Calculated properties

[MACE-MPA-0 (machine-learned potential)] barium titanium niobium oxide (Ba2TiNbO6) (P4/mmm) (remark: without LO-TO splitting): ω_max(Γ) = 463 cm-1
[PBEsol] TiFeNi2 (I4/mmm): stiffness matrix element C12 = 181.9 GPa, stiffness matrix element C13 = 147.9 GPa, stiffness matrix element C33 = 328.4 GPa, stiffness matrix element C44 = 131.6 GPa, maximum local spin moment = 2.032 Bohr magnetons, polycrystalline Poisson's ratio ν (Hill average) = 0.294